First-principles data

Q: What does LDA give for AuAsSe (Cm)?
A: The electronic DOS in a window of about ±0.2 eV centered on the Fermi energy is 0.346 states/eV per atom.

Q: What does LDA give for InMgZr2 (Cmmm)?
A: The electronic DOS in a window of about ±0.2 eV centered on the Fermi energy is 0.766 states/eV per atom and the average Fermi velocity is 3.485 10⁵ m/s.

Q: What does HSE06 give for Sc2Y2CAs2 (I4/mmm)?
A: The electronic DOS in a window of about ±0.2 eV centered on the Fermi energy is 0.642 states/eV per atom.

Q: What does revTPSS give for BiZn4CsAs2 (P4/mmm) (+1% uniaxial strain along [001])?
A: The electronic DOS in a window of about ±0.2 eV centered on the Fermi energy is 0.120 states/eV per atom.

Task: estimate the PBEsol result for YSr2 (R-3m).
Answer: electronic DOS in a window of about ±0.2 eV centered on the Fermi energy 1.921 states/eV per atom, average Fermi velocity 1.564 10⁵ m/s, Drude plasma energy ħω_p averaged over directions 2.013 eV, ωp ∥ c 2.018 eV, direction-averaged resistivity scaling figure of merit (ρ0λ) 21.70 10⁻¹⁶ Ω m² and bulk resistivity × MFP, basal plane 21.58 10⁻¹⁶ Ω m²

Task: estimate the AM05 result for Sc3Sb (Pm-3n).
Answer: electronic DOS in a window of about ±0.2 eV centered on the Fermi energy 1.429 states/eV per atom

Q: What does r²SCAN+rVV10 give for Pd2Si3 (P63/mmc)?
A: The electronic DOS in a window of about ±0.2 eV centered on the Fermi energy is 0.248 states/eV per atom.

Q: What does vdW-DF-C09 give for CuRhMo2 (Pmmm) (on the lattice of Mo2RhPt)?
A: The electronic DOS in a window of about ±0.2 eV centered on the Fermi energy is 0.720 states/eV per atom and the average Fermi velocity is 4.243 10⁵ m/s.

Q: What does r²SCAN+rVV10 give for Sc4La4SeS (C2/m) (on the lattice of La4Al4SeS)?
A: The electronic DOS in a window of about ±0.2 eV centered on the Fermi energy is 1.192 states/eV per atom.

Q: What does LDA give for Pt2Rh (P-3m1)?
A: The electronic DOS in a window of about ±0.2 eV centered on the Fermi energy is 1.726 states/eV per atom and the average Fermi velocity is 3.813 10⁵ m/s.

Q: What does SG4 give for Cu2Ni3La (Cmmm)?
A: The electronic DOS in a window of about ±0.2 eV centered on the Fermi energy is 0.594 states/eV per atom.

Task: estimate the SCAN+rVV10 result for TlOsOCl4 (C2/m) (+3% biaxial strain in the (100) plane).
Answer: electronic DOS in a window of about ±0.2 eV centered on the Fermi energy 0.523 states/eV per atom

Task: estimate the LAK result for cobalt digermanide (Pnnm).
Answer: electronic DOS in a window of about ±0.2 eV centered on the Fermi energy 0.376 states/eV per atom

Q: What does LAK give for Ru2MoTi3 (P4/mmm)?
A: The electronic DOS in a window of about ±0.2 eV centered on the Fermi energy is 0.626 states/eV per atom.

Task: estimate the PBEsol result for Ni5Co (P-6m2).
Answer: electronic DOS in a window of about ±0.2 eV centered on the Fermi energy 1.555 states/eV per atom, degree of spin polarisation around EF -79.02 %, G_Hill 96.51 GPa, aggregate Young's modulus Y (VRH) 254.1 GPa, elastic stiffness c11 380.7 GPa and elastic stiffness c12 170.3 GPa

Task: estimate the revTPSS result for Ru2Si3 (P-3m1).
Answer: electronic DOS in a window of about ±0.2 eV centered on the Fermi energy 0.519 states/eV per atom